Simulation summary

ordered Ga0.375Al0.625N (P3m1, trigonal), P3m1 ordered phase, 12% dissimilar pairs by DFT (PBEsol) => E_rel (reference: P3m1 ordering, 38% unlike pairs) -1.622 meV/atom